Calculated properties

| Crystal | Case | Functional | Remark | Result |
|---|---|---|---|---|
| a-In–Ga–Zn–O with cation ratio In:Ga:Zn = 1:3:6 | O atom (bonded to 1 In, 1 Ga and 2 Zn at 1.85 to 2.12 Å), defect-free quenched configuration #2 | r2SCAN with semicore states | such values missed their lab check; a learned potential made the glass | quadrupole coupling C_Q of ¹⁷O 2.21 MHz |
| gaseous GaEt3(AsH3) | - | PBE0-D3(BJ) | - | Ga-C distance (centre to ligand) 1.986 Å; Ga-As distance (centre to ligand) 2.793 Å; intrinsic atomic orbital charge on the central Ga 0.70 e; Bader charge on the central Ga 1.25 e |
| HNCO adsorbed on the α-cristobalite SiO₂ (101) surface (4.9 single silanols nm⁻²) | molecular adsorbate, areal density 0.61 nm⁻² | ωB97M-V//r2SCAN+rVV10 | the same calculation in r2SCAN+rVV10 missed its lab check; at best metastable, as a reacted form is lower in r2SCAN+rVV10 | adsorption energy (negative if bound) -0.54 eV |
| Sc adatom on the Sc/Si-terminated (010) surface of CrB-type ScSi | without reconstruction, thermodynamically most stable termination | RPBE | the same calculation in r2SCAN missed its lab check on pure metals' adatoms; uses lower magnetic states in which it wasn't relaxed | migration barrier (along [001]) 0.28 eV; activation energy of diffusion, formation plus migration (along [001], stoichiometric crystal at 300 °C) 2.89 eV; migration barrier (across [001]) 0.55 eV; activation energy of diffusion, formation plus migration (across [001], stoichiometric crystal at 300 °C) 3.16 eV |
| amorphous InGaZnO4 | O atom (bonded to 2 In, 1 Ga and 1 Zn; 3.14 Å from the defect) at an O vacancy holding two H (charge +2; as one H on metal and a hydroxyl; the missing O was bonded to 2 In and 1 Zn; nearest metals In at 2.0 Å, In at 2.3 Å, Zn at 2.7 Å, Ga at 3.4 Å and Ga at 3.6 Å) | HSE06 on r2SCAN geometries | such values missed their lab check; a learned potential made the glass; the structure isn't a minimum in HSE06 | quadrupole coupling C_Q of ¹⁷O -2.65 MHz |
| gaseous AlMe(CF3) | name: methyl(trifluoromethyl)aluminium | binary-encounter-Bethe (BEB) theory on Hartree-Fock orbitals with an ωB97M-V threshold | not checked against measurements | peak total electron-impact ionization cross section 9.87 Å²; electron energy at the peak of the ionization cross section 88 eV |
| gas-phase dissociative ionization e⁻ + BCl3(SMe2) → BCl2(SMe2) + Cl⁺ + 2 e⁻ | - | PBE0-D3(BJ)//ωB97X-D3(BJ) | not checked against measurements | thermochemical threshold energy at 0 K 17.59 eV |
| Al_4 cluster adsorbed on Co(0001) | lowest-energy 2D structure, lying flat | RPBE | - | shortest Al-Al distance within the cluster 2.69 Å; shortest distance to a surface Co atom 2.41 Å; net Bader charge on the cluster 2.86 e; net Hirshfeld spin moment on the cluster 0.2 μB; adhesion energy against the free cluster frozen in this shape (positive if bound) 8.65 eV |
| (100) face of MgO with no preadsorbed species | etch step CHF3(g) → CHF2 (on 1 Mg and 1 O) + F (on 1 Mg) (CHF3 breaking its C-F bond), lateral cell size: 1.41 nm² | r2SCAN+rVV10 | - | zero-point correction to the activation barrier (from the adsorbed state) -0.07 eV; zero-point correction to the transition-state energy (relative to the separated reactants) -0.04 eV; zero-point correction to the adsorption energy before reaction 0.02 eV; zero-point correction to the reaction energy (from the separated reactants to the product) 0.02 eV |
| elementary step cyclo[C(CHCH₃)CHCHCHCH]* ⟶ cyclo[C(CHCH₂)CHCHCHCH]* + H* on the Ni-terminated (100) facet of δ-Ni₂Si in the cell setting b < a < c | - | RPBE//rev-vdW-DF2 | not checked against measurements | reaction energy (each species adsorbed separately) 0.21 eV |
| two-atom system of uncharged Tc and In in free space | lowest electronic state found, unrestricted calculation | scalar-relativistic CCSD(T) | unlike r2SCAN's | net number of unpaired spins (1.5 Å apart) 0.00 |
| gas-phase reaction Al(acac)Cl2 → AlCl2 + acac | acac: acetylacetonate | a collision-limit estimate on CCSD(T)//PBE0-D3(BJ) with Lindemann falloff | not checked against measurements | log10 of an upper bound on the rate constant in s⁻¹ (300 °C, in 100 Pa of N2) -32.3 |